DFT results

SbAs3Te6 in P21/m, no. 11, missing As atom, site 2e at 0.58 0.25 0.63 by HSE06 → ε(3-/+) − Ev 0.41 eV, Ec − ε(3-/+) 0.26 eV
AlIn2N3 in Cmc21, no. 36, N-on-Al antisite by DD-RSH-CAM (remark: further charges may be stable) → ε(+/2+) − Ev 1.09 eV, Ec − ε(+/2+) 1.23 eV
Sr2GeO4 in P21/c, no. 14, Ge-site As by r²SCAN with HSE06 band edges → ε(-/+) − Ev 4.03 eV, Ec − ε(-/+) 1.49 eV
ilmenite-type MgGeO3 in R-3, no. 148, Ge-site Al by HSE06 (remark: further charges may be stable) → ε(-/0) − Ev 0.98 eV, Ec − ε(-/0) 4.96 eV